Formula & Space group & Case & Functional & Remark & E_vac − EF [eV] \\
\hline
(001)-oriented tetragonal FePt2 surface & I41/amd, #141 & 5.7 Å thick film & HISS & - & 5.13 \\
Nb3Cr & Fm-3m & (110) surface, 4.5 Å film & r2SCAN+SOC & - & 4.36 \\
(010)-oriented orthorhombic Ni2AgSn surface & Ama2, #40 & 9.6 Å thick film & WC & - & 4.42 \\
La2AuGe & Fm-3m & (110) surface, 7.9 Å film & DFT (r2SCAN) & - & 3.07 \\
monoclinic NbW3S8 & Pm, #6 & freestanding sheet, 1 ML & DFT (r2SCAN) & - & 5.92 \\
Nb2Co3Al & P63/mmc & (10-10) surface, 12.6 Å film & HSEsol & - & 4.36 \\
(100)-oriented monoclinic Ca2Pt2In surface & C2/c, #15 & 4.8 Å thick film & hybrid DFT (HSE06) & - & 3.01 \\
SrLaPd2As2 & P-3m1 & (11-20) surface, 6.5 Å film & DFT (r2SCAN) & - & 3.85 \\
NiSeS & - & substitutional nitrogen impurity at the sulfur site in a sheet, 12.5% N substitution & SCAN+rVV10 & doubtful & 5.17 \\
(100)-oriented orthorhombic Ca2IrPdZn surface & Imm2, #44 & 4.2 Å thick film & r2SCAN-L & - & 3.21 \\
(010)-oriented monoclinic TaNbMoP3 surface & Cm, #8 & 4.9 Å thick film & hybrid DFT (HSE06) & - & 4.37 \\
PdNi4 & - & (110) film, about 9 Å thick ({100} on the underlying cubic axes), with Fe for the outermost Pd & HISS & doubtful: the run may have ended in a false, metastable or unconverged electronic or spin state & 4.06 \\
(110)-oriented tetragonal Co2PtNiAl2 surface & P4mm, #99 & 3.9 Å thick film & DFT (r2SCAN) & - & 4.71 \\
V5Mo2 & - & (100)-oriented film, approximately 9 Å thick, {332} in cubic notation, with tantalum replacing the outermost vanadium & HISS & - & 3.58 \\
MgHfBi & - & (100) film, about 11 Å thick ({110} on the underlying tetragonal axes), with Al for the outermost Mg & DFT (PBEsol) & - & 4.18 \\
Ti3VAl2N2 & P3m1 & (11-20) surface, 7.3 Å film & DFT (PBEsol) & - & 3.45 \\
(010)-oriented orthorhombic Zr4Co surface & Ibam, #72 & 12.6 Å thick film & DFT (r2SCAN) & - & 3.44 \\
(100)-oriented tetragonal BaRh2GeP surface & I4mm, #107 & 8.0 Å thick film & vdW-DF3-opt1 & - & 4.03 \\
(110)-oriented tetragonal CrTiCN surface & P4mm, #99 & 10.4 Å thick film & DFT (PBEsol) & doubtful & 3.95 \\
ScIrGa2 & - & (110)-oriented film, ~8 Å thick, indexed on the ordered crystal's axes, outermost Sc replaced by Y & DFT-LDA & - & 3.29 \\
TiV3 & P4/nmm & (100) surface, 7.5 Å film & DFT-LDA & - & 3.76 \\
(11-20)-oriented trigonal CaScPt2Ga2 surface & P-3m1, #164 & 6.6 Å thick film & HSE12s & - & 3.65 \\
MoP2 & Cmc21 & (100) surface, 6.2 Å film & hybrid DFT (HSE06) & - & 4.43 \\
Y2GaTe & Cmcm & (001) surface, 8.2 Å film & r2SCAN+SOC & - & 3.25 \\